Q: What does r²SCAN give for Hf2ZrPt (P4/mmm)?
A: The unscreened plasma energy of free electrons is 4.24 eV, the least unscreened plasma energy over polarisations is 3.63 eV, the lowest plasmon is 12.96 eV, the plasmonic quality −ε1/ε2 at 633 nm is 0.41, the sunlight absorbed by an opaque piece is 37 % and the daylight through a 10 nm film is 21 %.

Q: What does r²SCAN give for Yb2Pd6In13 (C2/m)?
A: The unscreened plasma energy of free electrons is 3.93 eV, the least unscreened plasma energy over polarisations is 2.51 eV, the lowest plasmon is 12.10 eV, the plasmonic quality −ε1/ε2 at 633 nm is 0.46, the sunlight absorbed by an opaque piece is 32 % and the daylight through a 10 nm film is 20 %.

Q: What does r²SCAN give for Rh6AuIn5 (Cmmm)?
A: The unscreened plasma energy of free electrons is 4.03 eV, the least unscreened plasma energy over polarisations is 3.96 eV, the lowest plasmon is 12.26 eV, the plasmonic quality −ε1/ε2 at 633 nm is 0.03, the sunlight absorbed by an opaque piece is 45 % and the daylight through a 10 nm film is 25 %.

Q: What does r2SCAN+rVV10 give for KReCl6 (F-43m)?
A: The unscreened plasma energy of free electrons is 1.52 eV, the lowest plasmon is 0.79 eV, the width of clear window above plasmon is 1.63 eV, the sunlight absorbed by an opaque piece is 84 %, the daylight through a 10 nm film is 86 % and the mean interband ε2 from 800 to 2500 nm is 0.07.

Task: estimate the r²SCAN result for Pa3B2C4 (Immm).
Answer: unscreened plasma energy of free electrons 2.85 eV, least unscreened plasma energy over polarisations 1.82 eV, lowest plasmon 16.99 eV, sunlight absorbed by an opaque piece 53 %, daylight through a 10 nm film 29 % and width of hyperbolic range 0.00 eV

Task: estimate the r²SCAN result for Ca4SiSb (P4/mmm).
Answer: unscreened plasma energy of free electrons 2.47 eV, lowest plasmon 0.83 eV, width of clear window above plasmon 0.36 eV, sunlight absorbed by an opaque piece 70 %, daylight through a 10 nm film 53 % and width of hyperbolic range 0.00 eV

Task: estimate the r²SCAN result for Rb4CePa3O12 (Im-3m).
Answer: unscreened plasma energy of free electrons 2.00 eV, lowest plasmon 0.94 eV, width of clear window above plasmon 0.60 eV, sunlight absorbed by an opaque piece 83 %, daylight through a 10 nm film 96 % and mean interband ε2 from 800 to 2500 nm 0.23

Q: What does r²SCAN give for BaIn2Ga (Amm2)?
A: The unscreened plasma energy of free electrons is 3.66 eV, the least unscreened plasma energy over polarisations is 3.25 eV, the lowest plasmon is 10.36 eV, the plasmonic quality −ε1/ε2 at 633 nm is 0.10, the sunlight absorbed by an opaque piece is 35 % and the daylight through a 10 nm film is 16 %.